| formula | system | method | remark | Al–N distance (attacked atom to leaving atom) [Å] | d(Al–S) between the attacked atom and the S from the molecule [Å] | r(S_mol···H_transferred) [Å] | distance between the leaving-group nitrogen and the transferring hydrogen [Å] |
|---|---|---|---|---|---|---|---|
| AlN with an amorphous structure | reaction Al-N + H2S → Al-SH + H-N of one molecule with one Al-N bond, after reaction at a representative 1.9 Å Al–N bond, attacked Al with 4 N neighbours, leaving N with 4 Al at 112°, 116°, 121° to the bond | r2SCAN+rVV10 | a learned potential made the glass; other bonds change too; the molecule falls apart with no barrier; the attacked bond doesn't fully break | 1.90 | 2.60 | 2.20 | 1.03 |